Simulation summary

Q: What does PET-OMat-S (machine-learned potential) give for ZnAlSbTe in R3m (-1% axial strain in the [1-100] direction)?
A: The energy relative to the unstrained structure is 0.568 meV/atom and the uniaxial normal stress (compression negative) is -0.630 GPa.

Q: What does DFT-PBEsol give for MgZnO2 in P3m1?
A: The formation energy is -2.1 eV atom⁻¹.